When an O atom (bonded to 2 In and 2 Zn; 3.88 Å from the defect) at interstitial H (charge +1; as a hydroxyl; nearest metals In at 2.6 Å, In at 2.6 Å, In at 2.8 Å, Ga at 3.3 Å and In at 3.3 Å) in amorphous InGaZnO4 is calculated with HSE06 on r²SCAN geometries (remark: such values missed their lab check; a learned potential made the glass; the sign means little, as η is near 1), the quadrupole coupling C_Q of ¹⁷O is 3.85 MHz.